Computed values

calcite-type AlBO3 by r2SCAN → formation enthalpy -2.96 eV per atom
Fm-3m Cs2PtCl6(110) on I-42d AgInSe2(110) by r2SCAN+rVV10 with HSE06 band edges → valence-band edge of Cs2PtCl6 above that of AgInSe2 -1.84 eV, conduction-band edge of Cs2PtCl6 above that of AgInSe2 0.432 eV
Fm-3m Pd(111) on R-3 NaBiO3(0001) by r2SCAN+rVV10 with HSE06 band edges (remark: this method failed a lab check: a barrier's change between two metals on one substrate) → electron injection barrier -0.294 eV, hole injection barrier 2.93 eV
SnO on PbFI by r2SCAN+rVV10 → interlayer binding energy per unit area 9.23 meV/Å^2, separation between the two sheets 4.01 Å, interface dipole barrier 0.0853 eV